According to PBEsol ΔSCF on r2SCAN+rVV10 geometries, an F atom (bonded to Si of the surface; F-surface Si 1.64 Å) of reacted F2 (split into 2 × F (on Si)) on Cl-terminated Si(100)-(2×1) (one Cl per dimer atom) (adsorbate coverage of 0.85 per nm²) (remark: other products may be lower) has a core-level F 1s binding energy (from the vacuum level of the adsorbate-free surface, calibrated to one measured line) of 691.67 eV.
According to r2SCAN ΔSCF on r2SCAN+rVV10 geometries, an F atom (bonded to C, and to Hf of the surface) of intact adsorbed CF4 on clean (-111) face of HfO2 in the monoclinic phase (adsorbate coverage of 0.76 per nm²) (remark: its lab check passed, but had no case like this) has a core-level F 1s binding energy (from the vacuum level of the adsorbate-free surface, calibrated to one measured line) of 694.86 eV.
At the HSE06 ΔSCF on r2SCAN+rVV10 geometries level, an F atom (bonded to C; F-C 1.34 Å; one of 3 alike) of intact adsorbed hexafluoroacetylacetone (enol) on bare amorphous InGaZnO4 substrate (adsorbate coverage of 0.86 per nm²) (remark: its lab check passed, but had no case like this; one small patch, and a learned potential made the glass; at best metastable, as a reacted form is lower; a bond of the surface opens) shows a core-level F 1s binding energy (from the vacuum level of the adsorbate-free surface, calibrated to one measured line) of 693.64 eV.
According to PBEsol ΔSCF on r2SCAN+rVV10 geometries, an F atom (in FXe; bonded to Xe) of reacted XeF2 (split into FXe (on O) and F (on Si)) on amorphous SiO2 bearing 4.1 OH groups per square nanometer (adsorbate coverage of 0.69 per nm²) (remark: its lab check passed, but had no case like this; one small patch, and a learned potential made the glass; the surface is metastable, as it has a lower form; other products may be lower; less sure, as electrons probably drifted into a level that the hole pulls down) has a core-level F 1s binding energy (from the vacuum level of the adsorbate-free surface, calibrated to one measured line) of 690.10 eV.
According to RPBE ΔSCF on r2SCAN+rVV10 geometries, an F atom (bonded to C, and to Mo of the surface; F-C 1.54 Å, F-surface Mo 2.28 Å) of intact adsorbed hexafluorobutadiene on adsorbate-free Mo(110) (adsorbate coverage of 0.89 per nm²) (remark: its lab check passed, but had no case like this; at best metastable, as a reacted form is lower) has a core-level F 1s binding energy (from the Fermi level, calibrated to one measured line) of 684.75 eV.
At the RPBE ΔSCF on r2SCAN+rVV10 geometries level, an F atom (bonded to Ti of the surface) of reacted ClF3 (split into Cl (on Ti), 2 × F (on Ti) and HF (with H from the slab, with no bond to the surface)) on TiN(111) covered by 2/3 ML O + 1/3 ML OH, both on the N sites that continue the bulk lattice (adsorbate coverage of 1.08 per nm²) (remark: its lab check passed, but had no case like this; an idealized termination; other products may be lower) shows a core-level F 1s binding energy (from the Fermi level, calibrated to one measured line) of 683.77 eV.
At the r2SCAN ΔSCF on r2SCAN+rVV10 geometries level, an F atom (bonded to C, and to Al of the surface; one of 2 alike) of intact adsorbed hexafluoroacetylacetone (enol) on bare α-Al2O3(0001) (coverage 0.73 per nm²) (remark: its lab check passed, but had no case like this; at best metastable, as a reacted form is lower; a bond of the surface opens) shows a core-level F 1s binding energy (from the vacuum level of the adsorbate-free surface, calibrated to one measured line) of 693.78 eV.
According to PBEsol ΔSCF on r2SCAN+rVV10 geometries, an F atom (bonded to W, and to Si of the surface; F-W 2.13 Å, F-surface Si 1.83 Å) of intact adsorbed WF6 on clean (010) face of orthorhombic NiSi (Pnma, shortest axis b) (adsorbate coverage of 0.89 per nm²) (remark: its lab check passed, but had no case like this; the thin slab distorts; the surface is metastable, as it has a lower form; partly dissociated, with a bond stretched by over 18%; at best metastable, as a reacted form is lower) has a core-level F 1s binding energy (from the Fermi level, calibrated to one measured line) of 685.10 eV.
According to PBEsol ΔSCF on r2SCAN+rVV10 geometries, an F atom (bonded to 2 Ru of the surface) of reacted SF6 (split into F3S (with no bond to the surface) and 3 × F (on Ru)) on Ru(0001) with a quarter monolayer of atomic oxygen adsorbed at hcp hollows in a (2×2) arrangement (adsorbate coverage of 0.99 per nm²) (remark: its lab check passed, but had no case like this; other products may be lower) has a core-level F 1s binding energy (from the Fermi level, calibrated to one measured line) of 683.06 eV.
At the RPBE ΔSCF on r2SCAN+rVV10 geometries level, an F atom (bonded to Si of the surface; one of 2 alike) of reacted XeF2 (split into Xe (with no bond to the surface) and 2 × F (on Si)) on adsorbate-free (111) surface of CoSi2 with Si/Co/Si as its top three atomic layers (adsorbate coverage of 0.91 per nm²) (remark: its lab check passed, but had no case like this; other products may be lower) shows a core-level F 1s binding energy (from the Fermi level, calibrated to one measured line) of 684.61 eV.
At the r2SCAN ΔSCF on r2SCAN+rVV10 geometries level, an F atom (bonded to Ir of the surface) of adsorbed atomic F on Ir(111), with a quarter layer of O in fcc hollows (2×2) (coverage 0.98 per nm²) (remark: its lab check passed, but had no case like this) shows a core-level F 1s binding energy (from the Fermi level, calibrated to one measured line) of 681.80 eV.
According to r2SCAN ΔSCF on r2SCAN+rVV10 geometries, an F atom (bonded to Al of the surface) of reacted CF2 (split into CF (on Al) and F (on Al)) on bare Al(111) (coverage 0.91 per nm²) (remark: its lab check passed, but had no case like this; other products may be lower) has a core-level F 1s binding energy (from the Fermi level, calibrated to one measured line) of 683.79 eV.